Computed values

At the r²SCAN level, TlEu(CO3)2 in C2/c, monoclinic shows a conduction-band effective mass along b of 8.8 m0, an effective electron mass at 3° to the a direction of 9.4 m0 and an electron effective mass in a direction tilted 3 degrees from the perpendicular to the ab plane of 36 m0.

According to r²SCAN+rVV10, C15H10BrFO in P-1, triclinic has an electron effective mass at 13° from the normal to the ac plane of 1.9 m0 and an effective electron mass at 13° to the a direction of 13 m0.